{"formula": "aqueous [Co(CH2N5)2(H2O)4]", "case": "octahedral, quartet, ligand bound by 2 ring N; ligand, in any protonation state: 5-aminotetrazolate", "xc": "B3LYP-D4/C-PCM with 12 explicit outer waters", "d_av(Co–N_ring) [Å]": 2.119, "mean cobalt–oxygen distance for inner-sphere water ligands [Å]": 2.178, "number of hydrogen bonds donated to outer-sphere water molecules": 7, "number of H-bonds accepted from outer-shell waters": 8}